| Formula | Symmetry | measured | Functional | K0 [GPa] |
|---|---|---|---|---|
| Cu27Se16 | Pmm2 | - | DFT (r2SCAN) | 83 |
| CaPd7 | P6_3/mmc | - | DFT (r2SCAN) | 145 |
| NiCuAu6In | P1 | - | DFT (r2SCAN) | 148 |
| ordered ZnSe0.125S0.875 | Pmn2_1 | - | r2SCAN+rVV10 | 79 |
| Cd4Nb2O9 | P-3c1 | - | DFT (r2SCAN) | 149 |
| Co2IrGe3As3 | Pc | - | DFT (r2SCAN) | 136 |
| CsSbN2 | Pbca | - | r2SCAN+rVV10 | 72 |
| SbO(AsO4) | C2/c | - | r2SCAN+rVV10 | 86 |
| PdAlF5 | C2/c | - | DFT (r2SCAN) | 62 |
| Zr4C2SCl3 | P-3m1 | - | DFT (r2SCAN) | 43 |
| Ni8Zn3GeSi12 | P1 | - | DFT (r2SCAN) | 160 |
| RbCu(OH)4 | C2/m | - | r2SCAN+rVV10 | 33 |
| CuVO3 | Pnma | - | DFT (r2SCAN) | 53 |
| Zr6RhGa2 | P-62m | - | DFT (r2SCAN) | 115 |
| La7Tl | Fm-3m | - | DFT (r2SCAN) | 29 |
| Ca3Ga2Te2O12 | P1 | - | DFT (r2SCAN) | 159 |
| Na2Mg5Al4P8 | P1 | - | DFT (r2SCAN) | 47 |
| As2SeS2 | P21/c | - | r2SCAN+rVV10 | 20 |
| Hf2TaNbC4 | R-3m | - | DFT (PBEsol) | 291 |
| Cd(NH3)F2·H2O | Cm | - | r2SCAN+D4 | 55 |
| Bi2Mg6O9 | Aem2 | - | r2SCAN+U | 100 |
| Cs2Rb3Ti8O18 | Pm | - | DFT (r2SCAN) | 79 |
| beta-zinc tetraborate | - | - | DFT (r2SCAN) | 237 |
| TaWC2 | P6_3/mmc | - | DFT (r2SCAN) | 356 |
| InAl2F9 | P321 | - | DFT (r2SCAN) | 27 |
| LiBaMg2MnO4(PO4)2 | P-3 | - | r2SCAN+rVV10 | 56 |
| LiCaLaWO6 | P21 | - | DFT (r2SCAN) | 101 |
| Ni2SiO4 | Pnma | bulk modulus = 165.3 GPa (olivine, single crystal, 298 K, adiabatic, Hill average of single-crystal constants, Brillouin scattering) | DFT (r2SCAN) | 165 |
| Hg6SnAs2S2F6 | P3m1 | - | DFT (r2SCAN) | 15 |
| As2Se3 | P21/m | As2Se3 (amorphous): bulk modulus = 14 GPa (adiabatic) | r2SCAN+rVV10 | 29 |
| Ni2Rh3Pt3 | Im-3m | - | DFT (r2SCAN) | 252 |
| Hf5Ge3B | P6_3/mcm | - | DFT (r2SCAN) | 148 |